Calculations on InB3P3As in P3m1, no. 156 with HISS yield a lowest Γ-point phonon frequency excluding acoustic modes (imaginary reported as negative) of 39.53 cm⁻¹.
With DFT (PBEsol), we obtain for Nb2W in I4/mmm, no. 139 a lowest Γ-point phonon frequency excluding acoustic modes (imaginary reported as negative) of 172.9 cm⁻¹.
With DFT (r2SCAN), we obtain for In2Al4N5P in P3m1, no. 156 (in the Ga2Al4N5P lattice) a lowest Γ-point phonon frequency excluding acoustic modes (imaginary reported as negative) of 30.62 cm⁻¹.
Calculations on HgIn4P4S in R3m with DFT (r2SCAN) yield a lowest Γ-point phonon frequency excluding acoustic modes (imaginary reported as negative) of 22.57 cm⁻¹.
Calculations on CaCrMnP2 in I-4m2, no. 119 (-1.5% biaxial strain parallel to (100)) with PET-OMat-S (machine-learned potential) yield a lowest Γ-point phonon frequency excluding acoustic modes (imaginary reported as negative) of 184.0 cm⁻¹.
With SevenNet-l3i5 (machine-learned potential), we obtain for MgLu2CoO6 in R-3 a lowest Γ-point phonon frequency excluding acoustic modes (imaginary reported as negative) of 81.16 cm⁻¹.
Calculations on HgF in I4/mmm, no. 139 with r²SCAN+rVV10 yield a lowest Γ-point phonon frequency excluding acoustic modes (imaginary reported as negative) of 44.44 cm⁻¹.
Calculations on SnGeSi6 in P-42m, no. 111 (+1.2% biaxial strain parallel to (001)) with PET-OMAD-S (machine-learned potential) yield a lowest Γ-point phonon frequency excluding acoustic modes (imaginary reported as negative) of 76.63 cm⁻¹.
With DFT (r2SCAN), we obtain for Cr3N in P-6m2, no. 187 (in the Co3N lattice) a lowest Γ-point phonon frequency excluding acoustic modes (imaginary reported as negative) of -121.1 cm⁻¹.
With DFT (PBEsol), we obtain for GeSiC in P3m1 a lowest Γ-point phonon frequency excluding acoustic modes (imaginary reported as negative) of 81.91 cm⁻¹.
With DFT (PBEsol), we obtain for NbRuSi in P-6m2, no. 187 a lowest Γ-point phonon frequency excluding acoustic modes (imaginary reported as negative) of 131.9 cm⁻¹.
Calculations on rock-salt BaO in Fm-3m, no. 225 (-2.4% biaxial strain parallel to (001)) with DFT (r2SCAN) yield a lowest Γ-point phonon frequency excluding acoustic modes (imaginary reported as negative) of -62.69 cm⁻¹, a mean electronic dielectric constant ε_∞ of 3.901, an orientationally averaged refractive index in the long-wavelength limit of 1.975 and a signed birefringence (n_ε − n_ω) of -0.028. Measurements on unstrained BaO (Fm-3m) find a refractive index of 1.883 (extrapolated to infinite wavelength). Measurements on unstrained BaO (rocksalt, Fm-3m) find an electronic permittivity of 3.83.